Q: What does PBE give for As at the P position (9-fold site) in hexagonal MgRh6P4 in #187 (1 in 12) (remark: doubtful: it includes the strain energy of another functional's geometry)?
A: The substitution energy is 1.0 eV.

Task: estimate the r2SCAN result for the (100) surface of AgO4I in I-42m (5.2 Å film).
Answer: ionization potential 7.1 eV

Task: estimate the PBE+D3(BJ) result for rhombohedral ordered GaTe0.5Se0.5 in #160.
Answer: energy of formation -0.4 eV per atom

Q: What does PBE give for monoclinic Pb6S3SeTe2(100) in #12 (19.8 Å film)?
A: The mean distance to the nearest neighbour is 2.936 Å, the distance between the film's outermost nuclei is 17.92 Å and the shortest distance between two atoms is 2.692 Å.

Q: What does r2SCAN+rVV10 give for the (110) surface of YScN2 in P4/mmm (4.7 Å film)?
A: The theoretical band gap is 0.8 eV.

Task: estimate the LAK result for Cl at the O position in rhombohedral ordered Mg0.5Zn0.5O in #166 (1 in 14) (remark: doubtful: it includes the strain energy of another functional's geometry).
Answer: substitution energy 5.7 eV

Q: What does PBEsol give for a neutral Ru-site vacancy in hexagonal ThRu3B2 in #191 (36-atom cell)?
A: The density of states within about 0.4 eV of the Fermi level is 0.661 states/eV per atom.

Task: estimate the PBE result for tetragonal LaCu2Ge2(100) in #139 (6.4 Å film).
Answer: density of states within about 0.2 eV of the Fermi level 0.573 states/eV per atom

Task: estimate the PBE result for P at the Te position (next to 6 Sn) in cubic Sn3PbTe4 in #221 (1 in 16) (remark: doubtful).
Answer: substitution energy 0.9 eV

Q: What does HSE06+D3(BJ) give for B1 lithium chloride(110) (14.3 Å film)?
A: The theoretical band gap is 6.4 eV.
Experimentally, bulk LiCl (rock salt, Fm-3m) has a band gap of 9.4 eV (mostly low-temperature values).

Q: What does PBEsol give for a neutral Si antisite on the Ti site (8-fold site) in hexagonal pentatitanium trisilicide in #193 (32-atom cell)?
A: The density of states within about 0.4 eV of the Fermi level is 0.715 states/eV per atom.

Task: estimate the LDA result for monoclinic ordered In0.75Al0.25P0.75Sb0.125As0.125 in #8 (remark: doubtful: it includes the strain energy of another functional's geometry).
Answer: energy of mixing from In3AlP3As and In3AlP3Sb in the Aem2 structure 2.979 meV/atom

Task: estimate the PBEsol result for monoclinic ordered Hf0.25Zr0.25Ti0.5O2 in #6.
Answer: lattice constant a 6.131 Å, lattice constant b 3.851 Å and lattice constant c 9.337 Å

Task: estimate the optB88-vdW result for a neutral Na-site vacancy in trigonal Na2H in #164 (27-atom cell, H-rich) (remark: doubtful: it includes the strain energy of another functional's geometry).
Answer: defect formation energy 0.0 eV

Task: estimate the revPBE result for the (001) surface of EuTe in Fm-3m (15.9 Å film).
Answer: net moment 3.5 μB per atom

Q: What does HSE06@PBE give for the (110) surface of SnSeS in Imma (8.0 Å film)?
A: The theoretical smallest direct gap is 1.487 eV.